First-principles data

PBEsol + Landauer transport run on Ni at the Σ3 (112)[1-10] symmetric tilt grain boundary (coherent twin) in bcc Mo, substituting for Mo, 2.74 solute atoms per nm² (remark: the same calculation in r2SCAN missed its lab check on pure metals' clean boundaries; may not be converged) finished: ΔγGB (specific resistance change from the clean GB) = 0.098 fΩ m², area-specific resistance = 0.746 fΩ m², mean electron reflectivity = 48.0 %, area-normalized Landauer conductance = 0.6436 ×10¹⁵ S/m²
RPBE ΔSCF on r²SCAN+rVV10 geometries run on clean C54 TiSi2(001) surface, F atom (bonded to C, and to Ti of the surface) of intact adsorbed CHF3, coverage 0.64 per nm² (remark: its lab check passed, but had no case like this; the thin slab distorts; the surface is metastable, as it has a lower form) finished: EB(F 1s) (EF = 0, calibrated to one experimental line) = 688.61 eV
ωB97M-V//PBE0-D3(BJ) run on gas-phase reaction AlCpCl2 → AlCl2 + Cp (remark: not checked against measurements) finished: DH_298 (bond dissociation enthalpy) = 347.5 kJ/mol, ΔG_rxn at 298 K and 1 bar = 291 kJ/mol, ΔG_rxn at 500 K and 1 bar = 253 kJ/mol, ΔG_rxn at 700 K and 1 bar = 216 kJ/mol
ωB97M-V/SMD//B3LYP-D4 with no outer waters run on aqueous [Sn(NH3)2(H2O)2]²⁺, distorted seesaw, singlet finished: q_IAO(Sn) = 1.16 e, average IAO charge per NH3 ligand = 0.28 e, ⟨q_IAO⟩ of the H₂O ligands = 0.14 e, most positive IAO partial charge among the hydrogen atoms = 0.434 e
rev-vdW-DF2 run on the reaction TiBr4* + Al* → TiBr3* + AlBr* on Al-terminated Al3Ti(110) finished: length of the breaking Ti-Br bond in the transition state = 4.51 angstrom, d(Br–Al) at the transition state for the incipient bond = 3.06 angstrom, rigid-slab imaginary frequency at the first-order saddle point, given as a positive number = 34 cm^-1, net adsorbate charge at the transition state from Bader analysis = -1.47 e, ZPVE correction to the forward barrier height = -0.02 eV
PBE0-D3(BJ)//ωB97X-D3(BJ) run on dissociative electron capture by gaseous ReI4 to give ReI3 + I⁻ (remark: not checked against measurements) finished: thermochemical reaction threshold ΔE(0 K) = -0.72 eV
r²SCAN-D4//ωB97X-D3(BJ) run on gas-phase dissociative ionization e⁻ + Fe(CO)3(NCMe) → Fe(CO)3 + MeCN⁺ + 2 e⁻, NCMe: acetonitrile (remark: not checked against measurements) finished: thermochemical reaction threshold ΔE(0 K) = 13.08 eV
r²SCAN on r²SCAN+rVV10 geometries run on bare Ru(0001) surface, C atom (in C14H17Ru; bonded to 3 C and Ru; C-C 1.43 to 1.50 Å, C-Ru 2.17 Å) of the adsorbed product of the step Ru(EtCp)2 → C14H17Ru* + H* (Ru(EtCp)2 dissociates at a C-H bond of an ethyl's CH3), coverage 0.99 per nm² (remark: the product may have lower forms) finished: Q_Bader of C (ground state) = -0.05 e
r²SCAN+rVV10 run on monolayer H-terminated Si(111) (one H per top Si atom) after adsorbing 1.7 HF molecules per nm², 1.15 nm² cell (remark: a rebuilt layer, which a real surface needn't reach) finished: number of back bonds broken in the simulation cell = 3
PBEsol + a Boltzmann-Landauer line model run on polycrystalline C11b WSi2 interconnect line with a 1 nm nonconducting liner, trench twice as deep as wide, 295 K, diffuse walls, grain length three times the conductor's width (remark: not checked against measurements; some of the line model's inputs missed their lab checks; the grain boundaries' resistance may depend on the cell; the grain boundaries' resistance may not be converged; another form of a grain boundary would change it) finished: resistance per length, 12 nm wide trench = 4440 Ω/μm
r²SCAN+rVV10 run on α-cristobalite SiO2(101) surface with 4.9 single silanols/nm², etch step (*O)2TiF2 + HCl(g) → (*O)TiClF2 + *OH (HCl breaking the Ti-O back bond; once the site has reacted with 1 HF; Ti in place of the reacting Si atom; the site also has a dative bond to *OH), 1.63 nm² cell finished: Ti–Cl distance of the newly created bond at the product geometry = 2.24 angstrom, O–H distance of the newly created bond at the product geometry = 0.97 angstrom
CCSD(T)//ωB97X-D3(BJ) run on gas-phase dissociative electron attachment e⁻ + GeEtCl → GeEt + Cl⁻ (remark: not checked against measurements) finished: thermochemical reaction threshold ΔE(0 K) = 0.61 eV
RPBE-D3//r²SCAN+rVV10 run on dicobalt hexacarbonyl tert-butylacetylene adsorbed on hydroxylated monoclinic HfO2(-111), with 2.3 terminal OH and 2.3 bridging OH per nm², coverage 0.76 per nm², intact (remark: not checked against measurements) finished: electronic adsorption energy ΔE_ads, exothermic negative = -0.72 eV
DFT (r2SCAN) run on theta-TaN [P-6m2], Ge migration by the vacancy mechanism, path: the lowest for long-range travel within one plane, on Ta's site, paired with a vacancy of Ta (remark: not checked against measurements) finished: migration barrier = 2.94 eV
HSE06 on r²SCAN geometries run on low-density non-crystalline InGaZnO4 (mass density 5.53 g/cm³), In atom (bonded to 4 O and 1 H; to 4 O without the defect; 1.89 Å from the defect) at an O vacancy holding two H (charge 0; as two H on metals; the missing O was bonded to 1 In, 1 Ga and 1 Zn; nearest metals Zn at 2.6 Å, In at 2.6 Å, Ga at 2.7 Å, Zn at 2.9 Å and Zn at 3.2 Å) (remark: such values missed their lab check, which had only other elements; a learned potential made the glass) finished: ¹¹⁵In quadrupolar coupling constant C_Q = -244 MHz
optB88-vdW//rev-vdW-DF2 run on *SiI2 → *SiI + *I on Mo3Si(110) (Si-terminated) (remark: the same calculation in rev-vdW-DF2 missed its lab check; no saddle, and the path may rise further; the top lies below the separated reactants or products) finished: maximum energy along the proposed reaction path, relative to the adsorbed reactant = 0.02 eV, apparent activation energy along the proposed path, relative to the reactant in the gas phase = -2.88 eV
ωB97M-V//ωB97X-D3(BJ) run on gaseous MoH3Cp finished: ground-state spin multiplicity = 3
DFT (r2SCAN) run on a-In–Ga–Zn–O with cation ratio In:Ga:Zn = 1:3:2, O atom (bonded to 2 Ga and 2 Zn; 3.59 Å from the defect) at an O vacancy (charge +2; the missing O was bonded to 1 In and 3 Ga; nearest metals Ga at 2.2 Å, In at 2.3 Å, Ga at 2.5 Å, Ga at 2.6 Å and Ga at 3.0 Å) (remark: such values missed their lab check; a learned potential made the glass) finished: ¹⁷O quadrupole coupling constant (C_Q) = 3.72 MHz, EFG asymmetry parameter η = 0.15
ωB97M-V//ωB97X-D3(BJ) run on the gas-phase ion-pair formation e⁻ + NbO2Cl → NbOCl⁺ + O⁻ + e⁻ (remark: not checked against measurements) finished: thermochemical reaction threshold ΔE(0 K) = 13.02 eV
PBE0-D3(BJ) run on gas-phase reaction GeF4(OMe2) → GeF4 + Me2O finished: d(Ge-O) to the leaving ligand in the reactant = 2.201 angstrom, total Mayer-Wiberg bond order to the leaving ligand = 0.26, k_rel (relaxed force constant) of the bond undergoing dissociation = 36 N/m, net Bader charge on the leaving group in the reactant = 0.09 e, unrelaxed electronic dissociation energy = 95 kJ/mol
ωB97X-D3(BJ) run on the gas-phase oxidative addition RhCl3 + SiH4 → RhH(SiH3)Cl3 (remark: a ground state's spin is unsure; a species has a lower, rearranged form; the bond is only partly broken in the product) finished: Hirshfeld charge on Rh in the product = 0.39 e
r²SCAN+rVV10 run on (001)-cut slab of θ-Al2O3 (C2/m) with 3 cationic layers and vacuum on both sides, indexed on a 11.8 × 2.9 × 5.6 Å cell, bare (remark: not checked against measurements) finished: magnitude of the in-plane cation–anion polar displacement at the film center = 0.027 angstrom, magnitude of the out-of-plane cation–anion polar displacement at the film center = 0.025 angstrom
optB88-vdW//rev-vdW-DF2 run on CH adsorbed on the (100) face of CoSi terminated by both cobalt and silicon and already bearing 13.7 silicon adatoms per square nanometer, 1.17 nm² cell (remark: the same calculation in rev-vdW-DF2 missed its lab check on clean surfaces) finished: energy of formation from CH4(g) and H2(g) = 1.03 eV, ΔE_ads relative to the clean surface (positive = weaker adsorption) = -0.23 eV
harmonic transition-state theory on rev-vdW-DF2 run on reaction Zr(CH3)(Cp)* → Zr(CH3)* + (Cp)* on Si-terminated ZrSi2(021) (axes c < a < b) (remark: this method missed its lab check on barriers) finished: log10 of the forward rate coefficient in s⁻¹ at 200 °C = -7.7, log10 of the forward rate coefficient in s⁻¹ at 300 °C = -3.8, log10 of the forward rate coefficient in s⁻¹ at 400 °C = -1.1, log10 kb (s⁻¹ per site, unit coverages) at 300 °C = 4.9
RPBE//rev-vdW-DF2 run on reaction Cu(P(CH3)3)(Cp)* → Cu(cyclo[CCHCHCHCH])(P(CH3)3)* + H* on Al-terminated θ-CuAl2(001) (remark: this method puts whole depositions too far uphill) finished: reaction energy at infinite separation of the adsorbed species = -0.06 eV
r²SCAN+rVV10 run on antipolar Pbca phase of HfO2 with In and Ta substituted on 6.25% and 6.25% of the cation sites, respectively, stress-free, one quasi-random Hf28In2Ta2O64 cell (remark: not checked against measurements) finished: minimum pseudocubic lattice parameter = 4.989 angstrom, intermediate axis length of the pseudocubic unit cell = 5.048 angstrom, longest cell edge in the pseudocubic setting = 5.216 angstrom
r²SCAN+rVV10 run on amorphous sp²-BN, reaction B-N + HF → B-F + H-N of one molecule with one B-N bond, at one 1.44 Å bond picked as typical, with the attacked B bonded to 3 N, and the leaving N to 3 B at angles of 104° and 120° to the bond (remark: this method missed its lab check on reaction energies; the glass is a bond-switching model; the molecule falls apart with no barrier) finished: reaction energy relative to the gas-phase molecule and the pristine glass (negative = exothermic) = -0.87 eV
PBEsol on HSE06 geometries run on beta-Si3N4, Cr_Si defect, charge +1, spin 1/2, about Cs symmetry, nucleus: Cr with 4 N at 1.77 to 1.79 Å, part of the defect and with the most spin (remark: transition-metal guests' couplings missed their lab check; the orbital term is left out, and may be large) finished: isotropic component of the chromium-53 hyperfine tensor = 19.9 MHz, anisotropic hyperfine constant b of ⁵³Cr (A∥ = a + 2b) = -21.9 MHz
RPBE run on C [Fd-3m], in uniaxial strain normal to (111), lateral lattice held finished: true stress at 1.2% elongation = 13.2 GPa, true stress at 3% elongation = 30.9 GPa, true stress at 6% elongation = 54.8 GPa, true stress at 9% elongation = 71.2 GPa, true stress at 12% elongation = 78.6 GPa, true stress at 12.8% elongation = 79.1 GPa
rev-vdW-DF2 run on Nb2F5 [Im-3m] (remark: has imaginary modes; open d shells are described poorly without a U) finished: maximum phonon frequency without non-analytical term correction (NAC) = 571 cm^-1, ZPE = 0.054 eV per atom, molar vibrational entropy at 298 K (per mole of formula units) = 156.9 J/(mol K)
transition-state theory on r²SCAN+rVV10 (no better than guessing on published processes) run on clean W(110) vs. amorphous SiO2 with 4.1 OH/nm², initial uptake of Hf(NO3)4 after the inhibitor acetic acid (100 Pa; a full layer wherever it stays), precursor at 10 Pa (remark: this method missed its lab check on sticking probabilities; first steps on ideal surfaces, not a film's selectivity; one patch of a glass that a learned potential made; the limits are for a further step that takes 1 s or no time; the slab has a lower form; this approach missed its lab check on selectivity; uptake on W(110) is rough) finished: lower bound on the base-10 logarithm of the uptake rate on W(110) relative to SiO2 at 150 °C = 0.0, upper bound on log10 of the uptake-rate ratio, W(110) to SiO2, at 150 °C = 9.0
scalar-relativistic LDA run on He + Sr system (two neutral atoms in free space), lowest electronic state found, spin-unrestricted (remark: unlike r2SCAN's) finished: 2M_S at R = 0.1 Å = 2, 2M_S at R = 0.45 Å = 0.00, 2M_S at R = 0.5 Å = 0.00